| Crystal | Symmetry | Case | Theory | Result |
|---|---|---|---|---|
| orthorhombic Nb3Pd7Te2 (001) surface | Immm, orthorhombic | - | RPBE | adsorption energy of H by RPBE -0.01 eV |
| rhombohedral GdCuO2 | R-3m, rhombohedral | - | r2SCAN | formation energy -2.5 eV/atom |
| tetragonal Ca4GaGe | P4/mmm, tetragonal | - | r2SCAN | volume 32 Å³/atom |
| GaGeTe | R-3m | - | r2SCAN+D4 | barrier to sliding 1.52 meV/Å² |
| olivine-type Ca2SiS4 | - | - | an estimate of Ce³⁺'s light (r2SCAN+U ΔSCF and a learned potential's force constants) | estimated Stokes shift of Ce³⁺ 0.30 eV; estimated width of each of Ce³⁺'s two emission bands at 300 K 215 meV |
| tetragonal Mn2RuAg (001) surface | P4/mmm, tetragonal | slab: large | RPBE | adsorption energy of H by RPBE -0.36 eV; adsorption energy of N by RPBE -1.14 eV; adsorption energy of H less that of N by RPBE 0.78 eV |
| tetragonal BaLa3Ac2Sb2Te4 | P4/mmm, tetragonal | - | r2SCAN+rVV10 | bulk modulus 52 GPa |
| trigonal Rb6K12Tm6RhV11O48 | P31m, trigonal | - | r2SCAN | density 4.15 g/cm³; energy above competing phases 16 meV/atom |